Simulation summary

Task: estimate the DFT (PBE) result for Mo$_3$Be$_2$N$_4$ (space group P$\bar{3}$m1).
Answer: density 7.50 g/cm³, energy above competing phases 144 meV/atom, cohesive energy 5.76 eV/atom and states at Fermi level 0.38 per eV per atom

Task: estimate the DFT (r2SCAN) result for AlTlLi$_2$O$_4$ (space group I$\bar{4}$2m).
Answer: density 5.59 g/cm³ and cohesive energy 4.61 eV/atom

Task: estimate the r2SCAN+rVV10 result for ferrous hydroxychloride (Fe$_2$(OH)$_3$Cl) (space group Pm).
Answer: net moment 0.89 μB/atom

Task: estimate the DFT (r2SCAN) result for Fe$_2$CuLi$_7$O$_{10}$ (space group C2).
Answer: density 3.90 g/cm³, energy above competing phases 29 meV/atom and cohesive energy 4.37 eV/atom

Q: What does DFT (r2SCAN) give for Ga$_2$NiSc (space group Cmcm)?
A: The density is 6.60 g/cm³, the energy above competing phases is -49 meV/atom, the cohesive energy is 4.28 eV/atom and the states at Fermi level is 0.37 per eV per atom.

Task: estimate the DFT (r2SCAN) result for K₂PbSnTe₄ (space group I4̄2m).
Answer: density 5.14 g/cm³, energy above competing phases 9 meV/atom and cohesive energy 2.86 eV/atom

Task: estimate the r2SCAN+U result for Fe$_2$Sr$_3$O$_5$ (space group Cmmm).
Answer: energy of formation -2.39 eV/atom

Task: estimate the DFT (r2SCAN) result for barium hexathiohypodiphosphate (Ba$_2$P$_2$S$_6$) (space group P2$_1$/c).
Answer: density 3.32 g/cm³, energy above competing phases -67 meV/atom and cohesive energy 4.25 eV/atom

Task: estimate the r2SCAN with independent particles and HSE06's gap, at 589 nm result for LaKO$_2$ (space group R$\bar{3}$m) (gap: HSE06, wavelength: 589, thickness: 500).
Answer: refractive index at 589 nm, if that lies below the direct gap 1.87 and birefringence at 589 nm, if that lies below the direct gap 0.100

Task: estimate the r2SCAN+rVV10 result for TlSbAs₂O₆ (space group P3̄m1).
Answer: energy of formation -1.27 eV/atom

Task: estimate the an optimally tuned hybrid (PBE-based) result for AgSrLiTe$_2$ (space group P3m1).
Answer: tuned share of exact exchange at short range 41.5 % and spread of the Wannier function that it's tuned on 3.11 Å²

Task: estimate the DFT (r2SCAN) result for monoclinic NdO$_2$H.
Answer: energy of formation -2.75 eV/atom

Task: estimate the DFT (r2SCAN) result for BaLaTiMoO6 (space group Pc).
Answer: largest atomic moment 1.39 μB, magnetisation 0.00 T and lead of parallel spins over the best other order -99 meV per magnetic atom

Task: estimate the r2SCAN+rVV10 result for AuLiSe$_4$ (space group P2$_1$/m).
Answer: net moment 0.00 μB/atom

Q: What does PBEsol+U+V give for V$_2$Li$_3$O$_5$ (space group P$\bar{1}$) (element: V)?
A: The mean U by linear response is 6.01 eV, the mean V to the ligands by linear response is 1.07 eV and the d share of the valence-band top by PBEsol+U+V is 47 %.

Task: estimate the r2SCANh result for Ca$_2$SrP$_2$ (space group P$\bar{3}$m1).
Answer: energy of formation -1.36 eV/atom

Q: What does DFT (PBE) give for CdVO3 (space group Pnma)?
A: The computed least direct gap is 0.33 eV.

Task: estimate the DFT (r2SCAN) result for PtFe$_2$CaO$_6$ (space group Pbca).
Answer: density 6.02 g/cm³, energy above competing phases 48 meV/atom and cohesive energy 5.11 eV/atom

Task: estimate the r2SCAN+rVV10 result for Mn2F5 (space group C2/c).
Answer: net moment 0.00 μB/atom

Q: What does DFT (r2SCAN) give for Zn$_5$Ni$_2$Y$_{12}$ (space group Immm)?
A: The density is 5.18 g/cm³, the energy above competing phases is 62 meV/atom, the cohesive energy is 3.71 eV/atom and the states at Fermi level is 0.45 per eV per atom.

Task: estimate the r2SCAN linear response result for Fe$_3$Co$_2$Cs$_3$O$_{10}$ (space group P2$_1$2$_1$2).
Answer: Curie-Weiss temperature by linear response -1871 K

Task: estimate the DFT (r2SCAN) result for PdCa$_3$ (space group Pnma).
Answer: net moment 0.00 μB/atom

Q: What does DFT (PBE) give for NiMnSi (space group F$\bar{4}$3m)?
A: The density is 5.80 g/cm³, the energy above competing phases is 239 meV/atom, the cohesive energy is 4.64 eV/atom and the states at Fermi level is 0.32 per eV per atom.

Q: What does DFT (r2SCAN) give for germanium diphosphide (GeP$_2$) (space group Cmc2$_1$)?
A: The energy of formation is -0.01 eV/atom.